Calculated properties

r2SCAN predicts that Mo3Ti4 (space group No. 12) has a lattice constant a of 9.615 Å, a lattice parameter b of 4.466 Å, a cell length c of 5.281 Å, a density of 7.069 g/cm^3, a mean NN distance of 2.686 Å and a lattice parameter β (conventional cell) of 96.73 °. HSE06 predicts that the (11-20) facet of CuIn2Ni2 (space group No. 156) (4.2 Å film) has a density of states within about 0.2 eV of the Fermi energy of 0.486 states/eV per atom. r2SCAN gives HfZr2PtAu2Al3 (space group Amm2) a mean atomic volume of 18.1 Å³/atom. PBEsol gives the (0001) facet of Mo3Nb (space group No. 166) (3.7 Å film) a surface energy of 3.14 J m-2. HSE06 gives Hg2MgSSe2 (space group No. 36) a mean atomic volume of 27.1 Å³/atom. LDA gives Co at the Pt position (site 1 of 2) in Al16Pt7Ti6 (space group No. 225) (1 in 7) a density of states within about 0.4 eV of the Fermi energy of 0.357 states/eV per atom. HISS gives the (11-20) facet of BiInTe2 (space group No. 160) (13.1 Å film) an EA of 3.77 eV. HSE06 predicts that Rh substituting for Ir in YIrAsO (space group P4/nmm) (1 in 8) has a density of states within about 0.4 eV of the Fermi energy of 0.236 states/eV per atom. WC gives Cs2K2CdAsP (space group R3m) a mean atomic volume of 40.5 Å³/atom. PET-MAD-S 1.6 (machine-learned potential) gives the (010) facet of AsSc3Se2 (space group No. 12) (11.5 Å film) a surface energy of 1.29 J m-2. PBEsol gives the (001) facet of HfO5Y2 (space group No. 63) (5.4 Å film) a surface energy of 1.44 J m-2. TM predicts that Pt substituting for Pd in Hf4IrPd (space group P4/mcc) (1 in 4) (remark: doubtful: it includes the strain energy of another functional's geometry) has a substitution energy E_sub of -0.90 eV.